Computed values

compound	symmetry	case	theory	percentage ratio of third-order to harmonic forces under classical thermal sampling	four-phonon percentage of the total scattering rate of heat-carrying phonons	coherence contribution to lattice thermal conductivity in percent
Ba2CuAsO	P21/m	at 300 K	r2SCAN+rVV10	22	7	6
CuMn2CrO6	P1	temperature: 600 K	r2SCAN+U	20	8	9
Li4SrP2	R-3m	at 300 K	r2SCAN	19	7	6
Sr3MnTiO7	I4mm	temperature: 300 K	r2SCAN+U	14	9	10
Ba3SeS2	P-3m1	temperature: 600 K	r2SCAN+rVV10	28	14	7
BiSc2IrO8	Cmmm	at 600 K	r2SCAN	19	8	6
Sr6CaSn(BO3)6	R-3	at 600 K	r2SCAN	19	22	51
BaSi(BO3)2	R-3	temperature: 600 K	r2SCAN	17	15	14
La3BeSbS7	P63	temperature: 600 K	r2SCAN	27	9	37
AgCuAl2O4	P-6m2	temperature: 600 K	r2SCAN	19	14	3
Ru2Si	Pnma	temperature: 300 K	r2SCAN	15	5	3
Al5P3S3	Pmm2	temperature: 300 K	r2SCAN	16	11	0.00